Q: What does DFT (PBEsol) give for the (1 0 0) CoPd2 surface (space group C2/m) (9.7 Å film)?
A: The E_vac − E_F is 4.82 eV.

Q: What does optPBE-vdW give for the (100) surface of InAu7Ge2 (space group I4/mmm) (8.7 Å film) (remark: doubtful: the cells may differ in a second way, such as a distortion that only some of them made, so their differences needn't come from the stated change)?
A: The E_vac − E_F is 4.68 eV.

Task: estimate the vdW-DF2 result for the (10-11) surface of Hf6Zn7 (space group R-3m) (4.4 Å film) (remark: doubtful).
Answer: E_vac − E_F 3.24 eV

Task: estimate the DFT (PBEsol) result for a (110)-oriented slab of Ir2MgSc3 (about 9 Å thick (on the ordered crystal's own axes), with Pt for the outermost Ir).
Answer: E_vac − E_F 3.70 eV

Q: What does DFT (PBEsol) give for the (1 1 0) L21 Fe2SiTi surface (9.9 Å film)?
A: The E_vac − E_F is 4.52 eV.

Q: What does HSE06 hybrid DFT give for the (10-10) GeSi2Ti6 surface (space group P-62m) (11.9 Å film)?
A: The E_vac − E_F is 3.90 eV.

Q: What does DFT-LDA give for the (1 0 0) BaCo2Ge2 surface (space group I4/mmm) (9.9 Å film)?
A: The E_vac − E_F is 3.98 eV.

Q: What does DFT (PBEsol) give for the (1 0 0) Co3Pd surface (space group I4/mmm) (5.4 Å film)?
A: The E_vac − E_F is 4.88 eV.

Q: What does HSE06 hybrid DFT give for the (1 0 1) AgSr5Zn4 surface (space group P4/mmm) (11.2 Å film)?
A: The E_vac − E_F is 2.95 eV.

Task: estimate the HSEsol result for a (001)-oriented slab of Al8Ir2Rh (about 11 Å thick (on the ordered crystal's own axes), with Pt for the outermost Al).
Answer: E_vac − E_F 5.21 eV

Q: What does r2SCAN meta-GGA give for the (1 0 0) B2La3N4 surface (space group Immm) (5.4 Å film) (remark: doubtful: the cells may differ in a second way, such as a distortion that only some of them made, so their differences needn't come from the stated change)?
A: The E_vac − E_F is 3.08 eV.

Q: What does HSE06+D3(BJ) give for a sheet of PdSnSe3 (space group P21/m) (1 layer)?
A: The E_vac − E_F is 5.21 eV.

Q: What does r2SCAN+SOC give for the (10-10) Hf2N3V surface (space group P-3m1) (10.8 Å film) (remark: doubtful)?
A: The E_vac − E_F is 3.75 eV.

Task: estimate the r2SCAN meta-GGA result for the (1 1 0) NbRh3Ti2 surface (space group P4/mmm) (8.2 Å film).
Answer: E_vac − E_F 4.27 eV

Task: estimate the DFT (PBEsol) result for a (101)-oriented slab of NbRh (about 11 Å thick, with Zr for the outermost Nb).
Answer: E_vac − E_F 4.09 eV

Task: estimate the mTASK result for the (1 0 1) AuCa4Zn surface (space group P4/mmm) (10.5 Å film).
Answer: E_vac − E_F 2.36 eV

Task: estimate the r2SCAN meta-GGA result for the (100) surface of Pt2AgB (space group P21/m) (11.2 Å film).
Answer: E_vac − E_F 5.07 eV

Task: estimate the DFT-LDA result for a sheet of MoReSe4 (space group Pmmn) (2 layers).
Answer: E_vac − E_F 4.46 eV

Task: estimate the HSE06 hybrid DFT result for a (100) film of RhPt5 (about 10 Å thick, with Ir for the outermost Pt).
Answer: E_vac − E_F 5.84 eV

Task: estimate the r2SCAN meta-GGA result for a (010)-oriented slab of AlNi5 (about 11 Å thick ({110} on the underlying cubic axes), with Cu for the outermost Ni) (remark: doubtful).
Answer: E_vac − E_F 4.46 eV

Q: What does r2SCAN+SOC give for the (11-20) surface of BaPdZn2 (space group R3m) (4.4 Å film)?
A: The E_vac − E_F is 2.41 eV.

Q: What does TM give for the (11-20) ordered Hf0.5Ti1.5CN surface (space group R3m) (7.7 Å film)?
A: The E_vac − E_F is 3.44 eV.

Task: estimate the HSE06 hybrid DFT result for the (1 1 0) CoFe3Pt4 surface (space group P4/mmm) (9.5 Å film) (remark: doubtful: the cells may be in different spin or electronic states, so their differences needn't come from the stated change).
Answer: E_vac − E_F 4.60 eV

Q: What does MGGAC give for a sheet of WMo2S5Te (space group Cm) (3 layers) (remark: doubtful)?
A: The E_vac − E_F is 3.99 eV.